{"formula": "ZrC", "sg": "Fm-3m", "case": "Au migration by the vacancy mechanism, on Zr's site, paired with a vacancy of Zr", "xc": "PBEsol on r2SCAN geometries", "remark": "not checked against measurements", "Eb(solute–vacancy), with Eb > 0 for attraction [eV]": 3.95}
{"formula": "NiAl", "sg": "Pm-3m", "case": "Cr migration by the vacancy mechanism, on Al's site, paired with a vacancy of Al", "xc": "RPBE on r2SCAN geometries", "remark": "not checked against measurements; in the lowest pair an atom of Ni has filled the Al vacancy and left its own site empty", "Eb(solute–vacancy), with Eb > 0 for attraction [eV]": 0.06}
{"formula": "titanium monosilicide", "sg": "Pnma, no. 62", "case": "Nb diffusion by exchange with a vacancy, substituting for Ti, with an Ti vacancy partner, cell setting b < c < a", "xc": "DFT (r2SCAN)", "remark": "not checked against measurements", "Eb(solute–vacancy), with Eb > 0 for attraction [eV]": 0.11}
{"formula": "Ta2C", "sg": "P-3m1", "case": "Ir migration by the vacancy mechanism, on Ta's site, paired with a vacancy of Ta", "xc": "optB86b-vdW on r2SCAN geometries", "remark": "not checked against measurements; the host rearranges differently round the pair and the lone vacancy", "Eb(solute–vacancy), with Eb > 0 for attraction [eV]": 0.76}
{"formula": "niobium carbide", "sg": "Fm-3m, no. 225", "case": "Cd diffusion by exchange with a vacancy, replacing carbon, with a carbon-site vacancy as its partner", "xc": "PBEsol on r2SCAN geometries", "remark": "not checked against measurements; the ideal crystal is unstable in this method", "Eb(solute–vacancy), with Eb > 0 for attraction [eV]": 0.00}
{"formula": "titanium silicon carbide", "sg": "P6_3/mmc, no. 194", "case": "In diffusion by exchange with a vacancy, replacing silicon, with a silicon-site vacancy as its partner", "xc": "PBEsol on r2SCAN geometries", "remark": "not checked against measurements", "Eb(solute–vacancy), with Eb > 0 for attraction [eV]": -0.01}
{"formula": "RuSi", "sg": "Pm-3m", "case": "Au migration by the vacancy mechanism, on Si's site, paired with a vacancy of Si", "xc": "DFT (r2SCAN)", "remark": "not checked against measurements; may not be converged with the cell's size", "Eb(solute–vacancy), with Eb > 0 for attraction [eV]": -0.15}
{"formula": "VN", "sg": "P-6m2", "case": "Bi migration by the vacancy mechanism, on V's site, paired with a vacancy of V", "xc": "RPBE on r2SCAN geometries", "remark": "not checked against measurements; a structure wasn't relaxed in its final electronic state", "Eb(solute–vacancy), with Eb > 0 for attraction [eV]": 1.10}
{"formula": "IrSi", "sg": "Pnma", "case": "Co migration by the vacancy mechanism, on Si's site, paired with a vacancy of Si, axes b < a < c", "xc": "optB86b-vdW on r2SCAN geometries", "remark": "not checked against measurements", "Eb(solute–vacancy), with Eb > 0 for attraction [eV]": 0.26}
{"formula": "hafnium nitride", "sg": "Fm-3m, no. 225", "case": "Zr diffusion by exchange with a vacancy, replacing hafnium, with a hafnium-site vacancy as its partner", "xc": "RPBE on r2SCAN geometries", "remark": "not checked against measurements", "Eb(solute–vacancy), with Eb > 0 for attraction [eV]": -0.01}
{"formula": "W2C", "sg": "P-31m", "case": "Os migration by the vacancy mechanism, on W's site, paired with a vacancy of W", "xc": "optB86b-vdW on r2SCAN geometries", "remark": "not checked against measurements", "Eb(solute–vacancy), with Eb > 0 for attraction [eV]": 0.38}
{"formula": "niobium trialuminide", "sg": "I4/mmm, no. 139", "case": "W diffusion by exchange with a vacancy, starting from W_Al + V_Al, lowest-energy pair with W moved to the Nb site", "xc": "RPBE on r2SCAN geometries", "remark": "not checked against measurements; the host rearranges differently round the pair and the lone vacancy", "Eb(solute–vacancy), with Eb > 0 for attraction [eV]": 0.63}
{"formula": "rhodium silicide", "sg": "Pnma, no. 62", "case": "Na diffusion by exchange with a vacancy, at a Si lattice site with a paired Si vacancy, cell axes ordered b < a < c", "xc": "RPBE on r2SCAN geometries", "remark": "not checked against measurements; the host rearranges differently round the pair and the lone vacancy", "Eb(solute–vacancy), with Eb > 0 for attraction [eV]": 0.56}
{"formula": "vanadium aluminum carbide", "sg": "P6_3/mmc, no. 194", "case": "K diffusion by exchange with a vacancy, replacing aluminum, with an aluminum-site vacancy as its partner", "xc": "optB86b-vdW on r2SCAN geometries", "remark": "not checked against measurements", "Eb(solute–vacancy), with Eb > 0 for attraction [eV]": 0.86}
{"formula": "Al3Ru2", "sg": "I4/mmm, no. 139", "case": "Mn diffusion by exchange with a vacancy, replacing ruthenium, with a ruthenium-site vacancy as its partner", "xc": "optB86b-vdW on r2SCAN geometries", "remark": "not checked against measurements", "Eb(solute–vacancy), with Eb > 0 for attraction [eV]": 0.05}
{"formula": "ruthenium aluminide", "sg": "Pm-3m, no. 221", "case": "Ge diffusion by exchange with a vacancy, starting from Ge_Ru + V_Ru, lowest-energy pair with Ge moved to the Al site", "xc": "DFT (r2SCAN)", "remark": "not checked against measurements; the host rearranges differently round the pair and the lone vacancy", "Eb(solute–vacancy), with Eb > 0 for attraction [eV]": 0.65}
{"formula": "MoC", "sg": "P-6m2", "case": "Cd migration by the vacancy mechanism, on Mo's site, paired with a vacancy of Mo", "xc": "RPBE on r2SCAN geometries", "remark": "not checked against measurements", "Eb(solute–vacancy), with Eb > 0 for attraction [eV]": 0.98}
{"formula": "dimolybdenum carbide", "sg": "Pbcn, no. 60", "case": "Si diffusion by exchange with a vacancy, Mo-site substitution plus Mo vacancy, a < c < b cell convention", "xc": "PBEsol on r2SCAN geometries", "remark": "not checked against measurements", "Eb(solute–vacancy), with Eb > 0 for attraction [eV]": 0.58}
{"formula": "tantalum diboride", "sg": "P6/mmm, no. 191", "case": "Re diffusion by exchange with a vacancy, replacing tantalum, with a tantalum-site vacancy as its partner", "xc": "optB86b-vdW on r2SCAN geometries", "remark": "not checked against measurements", "Eb(solute–vacancy), with Eb > 0 for attraction [eV]": 0.08}
{"formula": "Ti2AlC", "sg": "P63/mmc", "case": "Y migration by the vacancy mechanism, on Al's site, paired with a vacancy of Al", "xc": "DFT (r2SCAN)", "remark": "not checked against measurements", "Eb(solute–vacancy), with Eb > 0 for attraction [eV]": -0.02}
{"formula": "tungsten carbide", "sg": "P-6m2, no. 187", "case": "Ca diffusion by exchange with a vacancy, replacing tungsten, with a tungsten-site vacancy as its partner", "xc": "optB86b-vdW on r2SCAN geometries", "remark": "not checked against measurements; may not be converged with the cell's size", "Eb(solute–vacancy), with Eb > 0 for attraction [eV]": 1.43}
{"formula": "rhodium aluminide", "sg": "Pm-3m, no. 221", "case": "Mg diffusion by exchange with a vacancy, replacing rhodium, with a rhodium-site vacancy as its partner", "xc": "DFT (r2SCAN)", "remark": "not checked against measurements", "Eb(solute–vacancy), with Eb > 0 for attraction [eV]": 0.21}
{"formula": "iridium oxide", "sg": "P4_2/mnm, no. 136", "case": "Ag diffusion by exchange with a vacancy, replacing iridium, with an iridium-site vacancy as its partner", "xc": "DFT (r2SCAN)", "remark": "not checked against measurements; a structure wasn't relaxed in its final electronic state", "Eb(solute–vacancy), with Eb > 0 for attraction [eV]": 0.09}
{"formula": "tantalum disilicide", "sg": "P6_222, no. 180", "case": "Pd diffusion by exchange with a vacancy, replacing tantalum, with a tantalum-site vacancy as its partner", "xc": "optB86b-vdW on r2SCAN geometries", "remark": "not checked against measurements", "Eb(solute–vacancy), with Eb > 0 for attraction [eV]": 0.14}